Simulation summary

## TiAl(101) bonded to BaF2(110) (fluorite structure)
r2SCAN+rVV10 results
spacing: 2.11 Å

## CuPd(110) bonded to In2O3(01−12) (corundum structure)
r2SCAN+rVV10 results
spacing: 2.01 Å

## Mg(0001) bonded to YF3(001) (β-YF3 structure)
r2SCAN+rVV10 results
spacing: 1.71 Å

## Rh(111) bonded to WB(112) (α-MoB structure)
r2SCAN+rVV10 results
spacing: 1.68 Å